DFT results

Q: What does r2SCAN+rVV10 give for (0001)-oriented wurtzite Zn0.67Mg0.33O between shorted (111)-oriented rhodium electrodes (abrupt-interface single-domain slab with 8 cation planes, minority cations forming ordered zigzag chains, film lattice imposed in plane on fcc Rh, polarization directed toward higher plane numbers) (remark: not checked against measurements)?
A: The out-of-plane component of the cation–anion relative polar displacement for cation layer 7 is 0.62 angstrom and the out-of-plane component of the cation–anion relative polar displacement for cation layer 8 is 0.68 angstrom.

Task: estimate the r2SCAN+rVV10 result for FE PbZr0.5Ti0.5O3 (tetragonal, P4mm, (001) orientation) between the O-terminated (101) faces of two IrO2 electrodes shorted together (11 cation planes thick, ending in PbO, ordered alloy, rutile IrO2 strained to fit the film, single domain, planes counted from the interface that the polarization points away from) (remark: not checked against measurements; the electrode is strained by up to 5.9%; an interface reacted).
Answer: out-of-plane component of the cation–anion relative polar displacement for cation layer 7 0.45 angstrom, out-of-plane component of the cation–anion relative polar displacement for cation layer 8 0.34 angstrom, out-of-plane component of the cation–anion relative polar displacement for cation layer 9 0.45 angstrom, out-of-plane component of the cation–anion relative polar displacement for cation layer 10 0.34 angstrom and out-of-plane component of the cation–anion relative polar displacement for cation layer 11 0.51 angstrom